[PBE] tetragonal strontium hafnium oxide, (100) surface, 5.8 Å thick film: mean NN distance = 2.101 Å, film thickness t from the outermost nuclear positions = 4.753 Å, minimum distance between any two atoms = 1.935 Å
[vdW-DF-cx] Al4CuRu [I422], (100) surface, 12.0 Å thick film: DOS near EF (about ±0.2 eV) = 0.515 states/eV per atom
[rev-vdW-DF2] Sn2PtS6 [P-3m1], neutral Pt vacancy, 36-atom cell, from the pure elements (remark: doubtful: it includes the strain energy of another functional's geometry): defect formation enthalpy ΔHf = 3.78 eV
[RPBE] CoNiCu2 [I-4m2]: DOS near EF (about ±0.4 eV) = 1.074 states/eV per atom, spin polarization ratio near the Fermi energy = -68.01 %, largest single-site spin moment (m_max) = 1.562 Bohr magnetons